Computed values

low-density non-crystalline InGaZnO₄ (mass density 5.24 g/cm³), O atom (bonded to 1 In, 1 Ga and 1 Zn at 1.82 to 2.11 Å), no defects, quench #6
functional: HSE06 on r²SCAN geometries
remark: such values missed their lab check; a learned potential made the glass
quadrupole coupling C_Q of ¹⁷O: 3.42 MHz

amorphous In-Ga-Zn oxide (In:Ga:Zn = 5:1:6), O atom (bonded to 1 In, 1 Ga and 1 Zn; 3.16 Å from the defect) at an O vacancy (charge +2; the missing O was bonded to 2 In and 1 Ga; nearest metals In at 2.2 Å, Ga at 2.5 Å, Zn at 3.2 Å, Zn at 3.3 Å and In at 3.3 Å)
functional: LAK on r²SCAN geometries
remark: such values missed their lab check; a learned potential made the glass; includes a lasting rearrangement of the glass
quadrupole coupling C_Q of ¹⁷O: 3.97 MHz

amorphous oxide with a metal composition of In:Ga:Zn = 1:2:1, O atom (bonded to 2 In and 1 Ga; 3.22 Å from the defect) at an O vacancy (charge 0; the missing O was bonded to 3 In; nearest metals In at 1.8 Å, In at 2.0 Å, In at 2.6 Å, Ga at 3.4 Å and Ga at 4.0 Å)
functional: LAK on r²SCAN geometries
remark: such values missed their lab check; a learned potential made the glass; includes a lasting rearrangement of the glass
quadrupole coupling C_Q of ¹⁷O: 4.94 MHz

amorphous ternary oxide containing gallium and zinc in a mole ratio of 1 to 5, O atom (bonded to 1 Ga and 3 Zn; 3.18 Å from the defect) at an O vacancy (charge 0; the missing O was bonded to 4 Zn; nearest metals Zn at 1.4 Å, Zn at 1.9 Å, Zn at 1.9 Å, Ga at 3.3 Å and Zn at 3.5 Å)
functional: r2SCAN
remark: such values missed their lab check; a learned potential made the glass
quadrupole coupling C_Q of ¹⁷O: -2.53 MHz
field-gradient asymmetry η: 0.67

amorphous ternary oxide containing gallium and zinc in a mole ratio of 1 to 1, O atom (neighbours Ga at 1.89 Å (which has 4 O), Ga at 1.94 Å (5 O), Zn at 1.99 Å (3 O), Zn at 2.18 Å (4 O); 2.5 Å from the defect) at an O vacancy (charge 0; the missing O was bonded to 1 Ga and 3 Zn; nearest metals Zn at 1.5 Å, Ga at 1.7 Å, Zn at 1.8 Å, Zn at 2.5 Å and Ga at 3.3 Å)
functional: LAK on r²SCAN geometries
remark: such values missed their lab check; a learned potential made the glass
quadrupole coupling C_Q of ¹⁷O: 2.51 MHz
field-gradient asymmetry η: 0.58

amorphous ternary oxide containing indium and zinc in a mole ratio of 5 to 1, O atom (bonded to 4 In; 2.39 Å from the defect) at an O vacancy holding one H (charge +1; as H on metal; the missing O was bonded to 4 In; nearest metals In at 2.2 Å, In at 2.3 Å, In at 2.5 Å, In at 2.7 Å and Zn at 2.9 Å)
functional: LAK on r²SCAN geometries
remark: such values missed their lab check; a learned potential made the glass
quadrupole coupling C_Q of ¹⁷O: 2.34 MHz

amorphous oxide with a metal composition of In:Ga:Zn = 1:3:6, O atom (bonded to 2 Ga and 2 Zn at 1.92 to 2.03 Å), no defects, quench #3
functional: LAK on r²SCAN geometries
remark: such values missed their lab check; a learned potential made the glass
quadrupole coupling C_Q of ¹⁷O: -1.88 MHz

amorphous oxide with a metal composition of In:Ga:Zn = 2:1:1, O atom (bonded to 3 In and 1 Ga; 2.76 Å from the defect) at interstitial H (charge +1; as a hydroxyl; nearest metals In at 2.6 Å, In at 2.8 Å, In at 2.8 Å, In at 3.0 Å and Ga at 3.1 Å)
functional: HSE06 on r²SCAN geometries
remark: such values missed their lab check; a learned potential made the glass; the sign means little, as η is near 1
quadrupole coupling C_Q of ¹⁷O: 2.70 MHz